DFT results

Crystal & Symmetry & Method & Remark & net magnetic moment μ [μB/atom] \\
\hline
Ca$_{3}$Ni$_{7}$Be$_{2}$ & R$\bar{3}$m & DFT-r2SCAN & - & 0.00 \\
CaCrSi$_{4}$O$_{10}$ & P4/ncc & r2SCAN+U & the magnetic order is undecided & 0.00 \\
Ca$_{2}$HfSe$_{4}$ & Fd$\bar{3}$m & DFT-r2SCAN & - & 0.00 \\
Tl$_{2}$AlSe$_{2}$Br & I$\bar{4}$m2 & r2SCAN+rVV10 & - & 0.00 \\
Heusler ScCu$_{2}$Ga & - & DFT-r2SCAN & - & 0.00 \\
CsSiN$_{2}$H & Immm & r2SCAN+rVV10 & - & 0.00 \\
BeAl2Se4 & I-4 & r2SCAN+rVV10 & - & 0.00 \\
SrV2O6 & C2/m & r2SCAN+rVV10 & - & 0.00 \\
Pr$_{2}$FeAl$_{4}$Si$_{2}$ & I4/mmm & DFT-r2SCAN & 4f moments left out & 0.00 \\
Si(SO4)2 & P-4 & r2SCAN+D4 & - & 0.00 \\
ThTaN$_{3}$ & R3c & DFT-r2SCAN & - & 0.00 \\
magnesium selenite & Pnma & DFT-r2SCAN & - & 0.00 \\
Sr$_{2}$YSbO$_{6}$ & C2/m & DFT-r2SCAN & - & 0.00 \\
CaCN2 & R-3m & r2SCAN+rVV10 & - & 0.00 \\
BaScSn & P4/nmm & DFT-r2SCAN & - & 0.00 \\
lithium hydrosulfide & P4/nmm & r2SCAN+rVV10 & - & 0.00 \\
corundum-type indium oxide & - & DFT-r2SCAN & - & 0.00 \\
TcRhAlSi & Pmma & DFT-r2SCAN & - & 0.00 \\
Pt2GaPb2 & P-3m1 & DFT-r2SCAN & - & 0.00 \\
ErBiGeO$_{5}$ & Pbca & DFT-r2SCAN & 4f moments left out & 0.00 \\
CsCaZrF$_{7}$ & Cmcm & DFT-r2SCAN & - & 0.00 \\
wurtzite-derived Zn$_{2}$PN$_{3}$ & - & DFT-r2SCAN & - & 0.00 \\
WOs3B4 & P-6m2 & DFT-r2SCAN & - & 0.00 \\
lead palladium oxide & Imma & r2SCAN+rVV10 & - & 0.00 \\
calcite calcium carbonate & - & DFT-r2SCAN & - & 0.00 \\
TlGaF$_{4}$ & Cmcm & r2SCAN+rVV10 & - & 0.00 \\
Cs$_{6}$LaSc(AsO$_{4}$)$_{4}$ & C2/m & DFT-r2SCAN & - & 0.00 \\
LuAlO3 & R-3 & DFT-r2SCAN & - & 0.00 \\
FeCo$_{2}$Si$_{6}$ & Immm & DFT-r2SCAN & the magnetic order is undecided & 0.00 \\
TbSeS & P2$_{1}$/c & DFT-r2SCAN & 4f moments left out & 0.00 \\
MgTeO4 & P2/c & r2SCAN+rVV10 & - & 0.00 \\
Ruddlesden-Popper Ba2PbO4 & I4/mmm & r2SCAN+rVV10 & - & 0.00 \\